First-principles data

| Formula | Case | Theory | Remark | Result |
|---|---|---|---|---|
| Cu at the Σ9 (114)[1-10] symmetric tilt grain boundary in bcc Mo | substituting for Mo, 4.75 solute atoms per nm² | LAK + Landauer transport | the same calculation in r2SCAN missed its lab check on pure metals' clean boundaries; may not be converged | excess specific resistance relative to the clean boundary 0.139 fΩ m²; RA 1.10 fΩ m²; average probability of electron reflection 56.5 %; Landauer G/A 0.5150 ×10¹⁵ S/m² |
| Σ5 (310)[001] symmetrical tilt grain boundary of CsCl-type NiAl with interstitial hydrogen | 1.29 solute atoms per nm² | PBEsol + Landauer transport | the same calculation in r2SCAN missed its lab check on pure metals' clean boundaries | excess specific resistance relative to the clean boundary 0.017 fΩ m²; RA 0.573 fΩ m²; average probability of electron reflection 36.6 %; Landauer G/A 0.6382 ×10¹⁵ S/m² |
| S substituting for Si at the (011) twin boundary in C54 TiSi2 | 0.88 solute atoms per nm², with a the shortest axis and c the longest | r2SCAN + Landauer transport | this method missed its lab check on pure metals' clean boundaries; the solute hardly binds there; the solute's site lies off the boundary plane; may not be converged | excess specific resistance relative to the clean boundary 0.079 fΩ m²; RA 0.905 fΩ m²; average probability of electron reflection 35.7 %; Landauer G/A 0.3938 ×10¹⁵ S/m² |
| Al at the Σ5 (001) twist grain boundary in fcc Rh | substituting for Rh, 2.77 solute atoms per nm² | LAK + Landauer transport | the same calculation in r2SCAN missed its lab check on pure metals' clean boundaries; may not be converged | excess specific resistance relative to the clean boundary 0.115 fΩ m²; RA 0.490 fΩ m²; average probability of electron reflection 54.1 %; Landauer G/A 1.102 ×10¹⁵ S/m² |
| interstitial H at an asymmetric Σ75 (3 -4 0)/(2 -11 10) GB in fcc Cu, 52.2° | site ranked 18 of 151 from the most stable by a learned potential, 1.04 solute atoms per nm² | LAK + Landauer transport | the same calculation in r2SCAN missed its lab check on pure metals' clean boundaries; may depend on the cell's size | excess specific resistance relative to the clean boundary 0.017 fΩ m²; RA 0.219 fΩ m²; average probability of electron reflection 20.3 %; Landauer G/A 0.9293 ×10¹⁵ S/m² |
| N_i at the asymmetric 70° GB (10 -6 -4 1)/(8 -6 -2 -9), hcp Ru | site ranked 1 of 130 from the most stable by a learned potential, 0.99 solute atoms per nm² | r2SCAN + Landauer transport | this method missed its lab check on pure metals' clean boundaries | excess specific resistance relative to the clean boundary -0.027 fΩ m²; RA 0.733 fΩ m²; average electron reflection coefficient, incident from the (10 -6 -4 1) grain 50.7 %; average electron reflection coefficient, incident from the (8 -6 -2 -9) grain 56.6 %; Landauer G/A 0.7317 ×10¹⁵ S/m² |
| S solutes at the asymmetric Σ75 52.2° (3 -4 0)/(2 -11 10) interface in fcc Ir | lowest arrangement found, 3.61 solute atoms per nm² | LAK + Landauer transport | the same calculation in r2SCAN missed its lab check on pure metals' clean boundaries; the solute changed the boundary's structure | excess specific resistance relative to the clean boundary 0.131 fΩ m²; RA 0.747 fΩ m²; average electron reflection coefficient, incident from the (3 -4 0) grain 60.1 %; average electron reflection coefficient, incident from the (2 -11 10) grain 59.4 %; Landauer G/A 0.8004 ×10¹⁵ S/m² |
| molybdenum incorporated on the ruthenium sublattice at the Σ5 (310) symmetric tilt grain boundary about [001] in CsCl-type RuAl | 1.18 solute atoms per nm² | PBEsol + Landauer transport | the same calculation in r2SCAN missed its lab check on pure metals' clean boundaries; may not be converged | excess specific resistance relative to the clean boundary 0 fΩ m²; RA 2.25 fΩ m²; average probability of electron reflection 74.7 %; Landauer G/A 0.3321 ×10¹⁵ S/m² |